DFT results

HSE06 hybrid DFT predicts that an O vacancy near the interface of amorphous Al2O3 on amorphous InGaZnO4 (3.9 Å into the amorphous InGaZnO4 from interface 2, at a site bonded to 3 Ga + 1 Zn) (remark: one site in one model; one charge is only metastable; not converged with the cell's size; an unsure charge correction; a lower structure may be missing; this method missed its lab check; includes rebonding) has a vertical charge transition level above the VBM of amorphous InGaZnO4 (charge +1 → +2) of 1.57 eV, a reorganization energy in the final charge state, q = +1 → +2 of 2.25 eV and a 1D configuration coordinate offset ΔQ, charge states +2/+1 of 20.0 amu^½ Å.

HSE06 hybrid DFT predicts that H_i point defect near the interface of a-SiO2 on a-InGaZnO4 (1.9 Å into the amorphous InGaZnO4 from interface 2, bonded to 1 O at charge +1, bonded to 1 O at charge -1) (remark: one site in one model; one charge is only metastable; the H stays a proton, with its electrons on the stack's own atoms; this method missed its lab check; includes rebonding) has a vertical charge transition level above the VBM of amorphous InGaZnO4 (charge 0 → +1) of 0.84 eV, a reorganization energy in the final charge state, q = 0 → +1 of 3.52 eV and a 1D configuration coordinate offset ΔQ, charge states +1/0 of 13.4 amu^½ Å.